Calculated properties

Calculations on CoMnGe (P-62m) with DFT (r2SCAN) yield a shortest Co–Ge distance of 2.41 Å and a shortest Mn–Co distance of 2.55 Å. Calculations on AgCsBrCl (P4/nmm) with r²SCAN+rVV10 yield a shortest Ag–Cl distance of 2.50 Å, a shortest Ag–Br distance of 2.80 Å and a shortest Cs–Cl distance of 3.38 Å.